crystal	system	functional	remark	result
protolytic elimination of HF from WF6 + CH3SH to form W(CH3S)F5 in the gas phase	-	ωB97X-D3(BJ)	-	activation entropy at 298 K and 1 bar (from separated reactants, singlet path) -162.4 J/(mol K); zero-point contribution to the activation enthalpy (from separated reactants, singlet path) 1.0 kJ/mol
amorphous InGaO_x (In/Ga = 2/1)	O atom (neighbours Ga at 1.90 Å (which has 6 O), Ga at 1.93 Å (5 O), In at 2.06 Å (6 O)), defect-free, melt-quenched sample 2, broadened by 1 eV, energy scale aligned to the experimental peak of ZnO	r²SCAN with half a core hole	not checked against measurements; a learned potential made the glass	peak cross-section of the O K-edge absorption (1st of 3 peaks) 0.87 Mb; peak cross-section of the O K-edge absorption (2nd of 3 peaks) 0.86 Mb; peak cross-section of the O K-edge absorption (3rd of 3 peaks) 1.09 Mb
wurtzite AlN	defect pair of Hf on the Al site and Hf on the Al site, charge 0, spin 1, about Cs symmetry, nucleus: Al with 4 N at 1.85 to 1.90 Å, 3.03 Å from the atom with the most spin	PBEsol on HSE06 geometries	the ground state is unsure; the isotropic part lacks core polarization	isotropic ²⁷Al hyperfine coupling a 9.38 MHz; axial ²⁷Al hyperfine coupling b (A∥ = a + 2b) -0.53 MHz
amorphous mixed oxide of indium, gallium and zinc in the atomic proportions 2:1:3	O atom (bonded to 4 Zn; 2.98 Å from the defect) at an O vacancy holding one H (charge +1; as H on metal; the missing O was bonded to 1 Ga and 3 Zn; nearest metals Zn at 1.8 Å, Zn at 2.0 Å, Zn at 2.3 Å, Ga at 2.9 Å and Zn at 3.4 Å)	LAK on r²SCAN geometries	such values missed their lab check; a learned potential made the glass	quadrupole coupling C_Q of ¹⁷O 3.33 MHz